Task: estimate the r2SCAN result for O6 Sc1 Y3 in No. 73.
Answer: volume 14.2 Å³ per atom

Task: estimate the r2SCAN result for B8 F1 N1 Sc6 in No. 156.
Answer: volume 10.8 Å³ per atom

Q: What does r2SCANh give for Ba7 Nb16 O48 Zn1 in No. 6?
A: The volume is 13.8 Å³ per atom.

Q: What does r2SCAN+rVV10 give for C1 La1 O7 Re1 in No. 14?
A: The volume is 15.5 Å³ per atom.

Task: estimate the r2SCAN result for C1 Co3 Cu5 in No. 164.
Answer: volume 10.7 Å³ per atom

Q: What does r2SCAN give for Mg1 Nb2 O4 in No. 58?
A: The volume is 11.2 Å³ per atom.

Q: What does vdW-DF3-opt2 give for H6 Li2 N2 Te1 in No. 164?
A: The volume is 14.4 Å³ per atom.

Task: estimate the HSE06 result for La7 O48 Sb8 Sc1 Ti8 in No. 149.
Answer: volume 13.3 Å³ per atom

Task: estimate the HSE06 result for ordered Mg0.5Cd0.5S in No. 115.
Answer: volume 24.0 Å³ per atom

Q: What does PBEsol give for Co2 In1 Th2 in No. 127?
A: The volume is 20.1 Å³ per atom.

Q: What does r2SCAN+rVV10 give for Ag1 Al2 Cs1 Zn12 in No. 150?
A: The volume is 18.4 Å³ per atom.

Task: estimate the r2SCAN+U result for Ac1 Ga1 O3 in No. 167.
Answer: volume 12.3 Å³ per atom